Calculated properties

- hexagonal GaN, substitutional P impurity at the N site adjacent to a native N interstitial, charge +1, C1 symmetry, atom: the defect's N, with 4 Ga as neighbours: DFT (r2SCAN) on-site force constant (stiffest axis, with all other atoms held) 25.5 eV/Å², on-site force constant (middle axis, with all other atoms held) 19.1 eV/Å², on-site force constant (softest axis, with all other atoms held) 16.2 eV/Å²
- hydrogen-passivated Si(100)-2×1 surface with one hydrogen atom on each dimer atom, etch step H2O2(g) → H2O (near the surface, with no covalent bond to it) + O (on the site's neighbour Si and the site's own Si), with the surface's Si-Si (the named bond) parted (the first reaction of H2O2 near the Si-Si back bond of (*Si)2(*SiH)Si(OH)), cell area 1.18 nm²: r2SCAN+rVV10 (remark: this method missed its lab check on barriers; a lower path may exist; another bond may react more easily) activation barrier (from the adsorbed state) 0.76 eV, transition-state energy (relative to the separated reactants) 0.25 eV, reverse barrier 5.64 eV
- adsorbate-free β-Si3N4(0001), C atom (bonded to 3 H and N; C-N 1.49 Å) of intact adsorbed Zr(NEtMe)4, θ = 0.67 nm⁻²: PBEsol ΔSCF on r2SCAN+rVV10 geometries (remark: its lab check passed, but had no case like this; the surface is metastable, as it has a lower form; partly dissociated, with a bond stretched by over 18%) core-level C 1s binding energy (from the vacuum level of the adsorbate-free surface, calibrated to one measured line) 290.43 eV
- HfO2 in the orthorhombic Pbcn structure with 6.25% Sc and 6.25% P substitution on the cation sublattice, fully relaxed, single Hf28Sc2P2O64 SQS: r2SCAN+rVV10 (remark: not checked against measurements) calculated band gap (counting any defect levels) 4.6 eV
- Ge in Fd-3m, ordered alloy with Pb on 1 of 16 Ge sites, neutral Ge15Pb cell of symmetry F-43m, in shear on (111) along [11-2], other stresses relaxed: DFT (r2SCAN) strain normal to the plane (at 1.4% shear strain) 0.0 %, strain normal to the plane (at 3.5% shear strain) 0.0 %, strain normal to the plane (at 7% shear strain) 0.1 %, strain normal to the plane (at 10.5% shear strain) 0.3 %, strain normal to the plane (at 14% shear strain) 0.4 %, strain normal to the plane (at 17.5% shear strain) 0.4 %
- amorphous InGaZnO4 surface with OH at an areal density of 6.9 nm⁻², C atom (in C6H17HfN2O; bonded to 3 H and N; C-N 1.45 Å) of the adsorbed product of the step O-Hf(NEtMe)3* + H2O → O-Hf(NEtMe)2(OH)* + HNEtMe (earlier: Hf(NEtMe)4 binds at O-H and loses NEtMe as HNEtMe), θ = 0.86 nm⁻²: r2SCAN ΔSCF on r2SCAN+rVV10 geometries (remark: its lab check passed, but had no case like this; one small patch, and a learned potential made the glass; the surface is metastable, as it has a lower form; the product may have lower forms) core-level C 1s binding energy (from the vacuum level of the adsorbate-free surface, calibrated to one measured line) 289.79 eV
- reaction Cu(hfac)2* + O* → Cu(hfac)* + CF3C(O)2CHC(CF3)O* on Cu(111), hfac: hexafluoroacetylacetonate: r2SCAN+rVV10//rev-vdW-DF2 (remark: the same calculation in rev-vdW-DF2 missed its lab check; only an estimate, as no saddle converged) activation barrier from the separately adsorbed reactants 0.52 eV
- Ge(111)-2×2 with adatoms, otherwise clean, reaction F* + H* → HF(g) (recombinative desorption) at an adatom and the nearest rest atom (Ge-F and Sn-H), 1.66 nm² supercell: HSE06-D3(BJ)//r2SCAN+rVV10 (remark: not checked against measurements) reaction energy (to the separated products) 0.71 eV, reaction energy (to the adsorbed products, before desorption) 0.46 eV, desorption energy of the gaseous product 0.25 eV
- amorphous In-Zn-O with In:Zn = 1:2, Zn atom (bonded to 4 O; 3.45 Å from the defect) at an O vacancy holding one H (charge +1; as H on metal; the missing O was bonded to 3 In and 2 Zn; nearest metals Zn at 1.9 Å, In at 2.1 Å, In at 2.5 Å, In at 2.7 Å and Zn at 2.7 Å): LAK on r2SCAN geometries (remark: such values missed their lab check; a learned potential made the glass) quadrupole coupling C_Q of ⁶⁷Zn 23.3 MHz
- first transition state for Si–O bond cleavage in Si(OSiH3)2(OCH3)-OSiH3 (SiO2 cluster model) by H3PO4 in water, 3 further explicit waters, etchant at 1 mol/L, associative path; at this point: Si-O forms: ωB97M-V/SMD//B3LYP-D4 Si-O Wiberg bond order (bond to the leaving group) 0.69, intrinsic atomic orbital charge on the central Si 1.88 e, intrinsic atomic orbital charge on the leaving O -0.99 e, Si-O Wiberg bond order (forming bond) 0.25
- bixbyite In2O3, substitutional Ga impurity at the In site adjacent to a native O interstitial, lowest-energy configuration for each charge state: DD-r2SCAN (remark: not checked against measurements) transition level above valence band (+1/0) 1.52 eV, pressure coefficient of the transition level's height above the valence band (+1/0) -10 meV/GPa, pressure coefficient of the transition level's depth below the conduction band (+1/0) 46 meV/GPa
- gas-phase ligand exchange Sc(MeCp)3 + AlCl3 → Sc(MeCp)2Cl + Al(MeCp)Cl2: ωB97M-V//ωB97X-D3(BJ) (remark: not checked against measurements) reaction enthalpy at 298 K -56.7 kJ/mol, Gibbs energy of reaction at 100 °C and 1 bar -68.1 kJ/mol, Gibbs energy of reaction at 200 °C and 1 bar -71.3 kJ/mol, Gibbs energy of reaction at 300 °C and 1 bar -74.6 kJ/mol, Gibbs energy of reaction at 400 °C and 1 bar -77.9 kJ/mol
- interstitial N at the coincidence interface of C54 TiSi2(001) with N-terminated TiN(111), one solute atom per 1.38 nm², matched at 7:19 surface cells, rotated by 4.2°, TiN strained by -3.1% and -3.6%, with a the shortest axis and c the longest: RPBE (remark: not checked against measurements; an idealized interface, with no sites tried inside the TiN) segregation energy from an interstitial site in bulk TiSi2 (negative if bound) (most stable site) -1.64 eV
- surface-fluorinated (-111)-oriented monoclinic HfO2 (fluorine areal density 18.3 nm⁻²), C atom (bonded to 3 H and N; one of 3 alike) of intact adsorbed NMe3, θ = 0.76 nm⁻²: r2SCAN ΔSCF on r2SCAN+rVV10 geometries (remark: not checked against measurements; the surface is metastable, as it has a lower form; a bond of the surface opens) core-level C 1s binding-energy shift (relative to C bonded to 3 H and N in gaseous NMe3) 0.78 eV, initial-state part of the C 1s shift (relative to C bonded to 3 H and N in gaseous NMe3) 1.94 eV, final-state (screening) part of the C 1s shift (relative to C bonded to 3 H and N in gaseous NMe3) -1.16 eV
- isolated slab with 6 metal-atom layers built from bulk ferroelectric Pca21 HfO2 in the (111) orientation, polar c axis, 1×2 cell, 2 OH⁻ on the P+ face, 2 H⁺ on the P− face and 1 Si_Hf per 90 Å², Si in the P− surface cation layer: one-shot HSE06 on r2SCAN+rVV10 orbitals and geometries (remark: the same calculation in r2SCAN+rVV10 missed its lab check) segregation energy from the film's middle (negative if favorable) -1.451 eV per Si
- β-CSi, substitutional Zn impurity at the Si site, spin state with total moment 3 μB for defect charge +1 and 2 μB for defect charge 0: DD-r2SCAN mass-weighted displacement ΔQ between the charge states (+1/0) 1.02 amu^½ Å, largest displacement of an atom between the charge states (+1/0) 0.10 Å
- cubic MgSe8Zn7 in F-43m, cubic, substitutional Sn impurity at the Se site, ordered alloy, 16e site, CN = 4 (Zn), mean bond 2.47 Å: r2SCAN with HSE06 band edges (remark: a further charge may be stable; a charge may not be stable) lowest stable charge -2 e
- Al in Fm-3m, randomly placed As atoms on Al sites, 2.9 per 100 lattice sites, atoms at rest, averaged over directions: PBEsol + Kubo-Greenwood residual resistivity 4.7 μΩ cm, residual resistivity per defect concentration 1.6 μΩ cm per % of sites
- a-SiO2 after densification, reaction Si-O + H2 → Si-H + H-O of one molecule with one Si-O bond, attack at the Si of one SiO4 unit, 1.62 Å bond taken as typical, leaving O shared by 2 Si with a bridging angle of 137°: r2SCAN on r2SCAN+rVV10 geometries (remark: barely checked against measurements; the glass is a bond-switching model; probably about 0.2 eV too low, to judge by coupled cluster on molecules) transition-state energy (relative to the free gas and the empty glass) 2.85 eV, activation barrier (from the molecule's lowest state beside the bond) 2.34 eV
- gas-phase conversion of AlF3 to Al(CH3S)F2 via protonolysis by CH3SH with release of HF: collision-limit rate theory on PBE0-D3(BJ)//ωB97X-D3(BJ) (remark: the same calculation in ωB97M-V missed its lab check on rates; no saddle was found, and the real rate may be far lower) log10 of an upper bound on the rate constant in cm³ molecule⁻¹ s⁻¹ (100 °C, high-pressure limit) -18.4, log10 of an upper bound on the rate constant in cm³ molecule⁻¹ s⁻¹ (200 °C, high-pressure limit) -16.5, log10 of an upper bound on the rate constant in cm³ molecule⁻¹ s⁻¹ (300 °C, high-pressure limit) -15.3, log10 of an upper bound on the rate constant in cm³ molecule⁻¹ s⁻¹ (400 °C, high-pressure limit) -14.4
- gas-phase ligand exchange MoCp2Cl2 + AlH3 → MoHCpCl2 + AlH2Cp: ωB97X-D3(BJ) reaction entropy at 298 K and 1 bar 63.8 J/(mol K), zero-point contribution to the reaction enthalpy -1.7 kJ/mol
- O vacancy near the interface of an amorphous Al2O3 layer on a WSe2 monolayer, 1.7 Å into the amorphous Al2O3 from interface 1, total charge 0, reaction: the O vacancy + H2 → 2 H on its cations: HSE06+D3(BJ) + transition-state theory with a kT/h prefactor (remark: one path at one site in one model; an end point may not be fully relaxed; may include a change elsewhere in the stack; not checked against measurements) log10 of the zero-point-corrected forward rate per second (at 125 °C) 0.5, log10 of the zero-point-corrected forward rate per second (at 400 °C) 5.8, log10 of the zero-point-corrected reverse rate per second (at 125 °C) -8.1, log10 of the zero-point-corrected reverse rate per second (at 400 °C) 0.7
- triclinic Ge4SSe3 in P-1, triclinic, substitutional Cd impurity at the Ge site, ordered alloy, host site 2i (neighbors: 1 × S, 2 × Se, ⟨d⟩ = 2.53 Å): DD-RSH-CAM distance from the Cd atom to its nearest neighbour, S (charge 0) 2.57 Å, displacement of the Cd atom from the lattice site (charge 0) 0.05 Å, distance from the Cd atom to its nearest neighbour, S (charge -2) 2.72 Å, displacement of the Cd atom from the lattice site (charge -2) 0.29 Å
- the reaction Mo(C6H6)2* → Mo(cyclo[CCHCHCHCHCH])(C6H6)* + H* on Mo(321) precovered with 6.6 CO per nm², 1.67 nm² cell: r2SCAN+rVV10//rev-vdW-DF2 (remark: the same calculation in rev-vdW-DF2 missed its lab check on clean surfaces' barriers) energy of the transition state relative to the gas-phase reactant -2.99 eV